Formula	Space group	System	Theory	Remark	Result
cubic scandium oxide	-	Br_{O}	DFT-HSE06	-	minimum Br–Sc interatomic distance in charge state +1 2.42 Å; magnitude of the Br displacement from its lattice site for defect charge +1 0.36 Å; minimum Br–Sc interatomic distance in charge state 0 2.42 Å; magnitude of the Br displacement from its lattice site for defect charge 0 0.37 Å; minimum Br–Sc interatomic distance in charge state -1 2.43 Å; magnitude of the Br displacement from its lattice site for defect charge -1 0.35 Å
platinum dialuminide	Fm-3m, #225	fluorite-type structure, under a constant hydrostatic tension of 2 GPa, in shear on (001) along [110], other stresses relaxed, stress and strain counted from the hydrostatic state	DFT-PBEsol	not checked against measurements; in r2SCAN an instability sets in before the peak; the crystal gives way abruptly	theoretical strength in shear τ_th (first local maximum of the Cauchy stress) 11.1 GPa; critical engineering shear strain at the stress peak 35.9 %
CoCp2 adsorbed on bare bixbyite Y2O3(111)	-	coverage 0.52 per nm², intact	RPBE-D3//r²SCAN+rVV10	not checked against measurements; partly dissociated, with a bond stretched by over 18%	E_ad (negative values indicate attraction to the surface) -0.89 eV
monoclinic hafnium oxide	-	Ca_{Hf}-Cu_{i} pair, in its lowest form at each charge	DD-r²SCAN	not checked against measurements	relaxation volume of the defect with charge 0 12.8 Å³
Si(100)-(2×1), with one OH and one H on each dimer, and every OH on the same side of the row	-	C atom (in a molecule with no bond to the surface; bonded to 3 H and O) of intact adsorbed SiMe3(OMe), coverage 0.85 per nm²	r²SCAN on r²SCAN+rVV10 geometries	the surface is metastable, as it has a lower form	Q_Bader of C (ground state) 0.54 e; Bader charge of C with the core hole (hole charge included) -0.55 e; gain in QTAIM electron population of the adsorbate due to the core hole (exaggerates the charge transfer) 0.07
ordered AlSb0.5As0.5	P-4m2, #115	Ta_{Al}, an ordered alloy	DD-RSH-CAM	-	luminescence band width at 300 K for capture of an electron by the defect with charge +1 0.20 eV
YAG garnet	-	Ni_{i}, in the growth that favours it most, with chemical potentials relative to the elements of 0 eV for Ni	r²SCAN with HSE06 band edges	a lower state may be missing; not checked against measurements	defect formation energy at the valence band maximum (q = +2) -2.17 eV; defect formation energy at the valence band maximum (q = +1) 0.94 eV; defect formation energy at the valence band maximum (q = 0) 5.08 eV; formation energy with the Fermi level at midgap 4.06 eV
Sc-substituted wurtzite Zn0.67Mg0.33O (cation-site fraction 4.17%) with compensating cation vacancies (cation-site fraction 2.08%)	-	stress-free, one quasi-random Zn29Mg16Sc2O48 cell, uniform polarization reversal through the layered hexagonal structure	r²SCAN+rVV10	this method missed its lab check; real films switch at far lower fields	intrinsic switching field from the maximum slope of the energy path, forward 7.3 MV/cm; intrinsic E_c from the steepest slope of the path (backward) 5.7 MV/cm
cubic gallium arsenide	-	S_{As}-H_{i} pair, charge +1, spin 1/2, about C3v symmetry, nucleus: As with 4 Ga at 2.44 to 2.45 Å, 8.52 Å from the atom with the most spin, mean of 3 alike	PBEsol on HSE06 geometries	this charge is never the stable one	local spin population from Voronoi analysis 0.016 electrons
gaseous nPrCHO	-	name: butanal	binary-encounter-Bethe (BEB) theory on G0W0 levels//ωB97X-D3(BJ)	not checked against measurements	electron-impact ionisation rate coefficient for Maxwellian electrons at kT = 2 eV 1.6e-16 m³/s; electron-impact ionisation rate coefficient for Maxwellian electrons at kT = 3 eV 1.6e-15 m³/s; electron-impact ionisation rate coefficient for Maxwellian electrons at kT = 5 eV 1.3e-14 m³/s; electron-impact ionisation rate coefficient for Maxwellian electrons at kT = 10 eV 7.5e-14 m³/s
Al(111) (clean surface)	-	Cl atom (bonded to Ta, and to Al of the surface; Cl-Ta 2.46 Å, Cl-surface Al 2.59 Å) of intact adsorbed TaCl5, coverage 0.91 per nm²	RPBE ΔSCF on r²SCAN+rVV10 geometries	its lab check passed, but had no case like this	Cl 2p3/2 core-level binding energy relative to E_F (calibrated against one experimental peak) 198.43 eV
HfZrO4	Pc	Mg on Hf's site next to Ti on Hf's site, polar orthorhombic phase, Hf and Zr in alternate (001) planes, charge -1, spin 1/2, about C1 symmetry, nucleus: O with 1 Ti at 1.78 Å, 1 Zr at 2.22 Å and 1 Mg at 2.34 Å, 2.71 Å from the atom with the most spin	r²SCAN on HSE06 geometries	this charge is never the stable one; in a test radical the isotropic part was over 25% off the all-electron value	a_iso(¹⁷O) -7.39 MHz; anisotropic ¹⁷O hyperfine coupling constant b (A∥ = a + 2b) -6.54 MHz
amorphous InGaO_x (In/Ga = 1/1)	-	O atom (of a hydroxyl; neighbours Ga at 2.12 Å (which has 4 O), In at 2.15 Å (6 O), In at 2.24 Å (6 O); H at 0.978 Å; 0.98 Å from the defect) at an O vacancy holding two H (charge +2; as one H on metal and a hydroxyl; the missing O was bonded to 2 In and 2 Ga; nearest metals Ga at 2.0 Å, In at 2.3 Å, Ga at 2.3 Å, In at 3.0 Å and In at 3.3 Å)	DFT-r2SCAN	not checked against measurements; a learned potential made the glass; without the cell's charged background, about 0.2 eV higher per unit of positive charge; with the core hole its sign may differ	initial-state ΔBE(O 1s) vs. the O mean in the defect-free film 0.62 eV; O 1s binding energy shift without final-state effects, relative to the same atom in the absence of the defect 1.47 eV
cubic boron nitride	-	La_{B}, charge +2, no free-carrier scattering	HSE06 (partly with r²SCAN force constants) + T-matrix and Boltzmann transport	the same calculation in r2SCAN missed its lab check on dopants that give free carriers; the defect's scattering is probably a little low; from a small supercell, whose images affect the defect strongly	phonon thermal conductivity at 300 K and a defect density of 1 × 10¹⁷ cm⁻³ 896 W m⁻¹ K⁻¹; 300 K lattice thermal conductivity at a defect density of 1E18 cm-3 845 W m⁻¹ K⁻¹; phonon thermal conductivity at 300 K and a defect density of 1 × 10¹⁹ cm⁻³ 644 W m⁻¹ K⁻¹; lattice thermal conductivity κ_L (300 K, 1e20 defects/cm³) 261 W m⁻¹ K⁻¹
isolated Ir(ads) on biaxially strained Au(111) (ε = −3%, compressive)	-	-	DFT-PBEsol	not checked against measurements; functionals disagree on its spin	activation energy for adatom hopping along the easiest direction 0.124 eV; E_a (exchange mechanism, adatom with surface atom) 0.789 eV
the reaction RuCl4* + Si* → RuCl3* + SiCl* on Ru/Si-terminated CsCl-type RuSi(110) precovered with 14.4 Si per nm²	-	0.97 nm² cell	RPBE//rev-vdW-DF2	this method puts whole depositions too far uphill; the surface itself rearranges; an adsorbed state may be short-lived; the layer rearranges into a higher form than its reference, and a lower one may exist	reaction energy with each species adsorbed separately -1.92 eV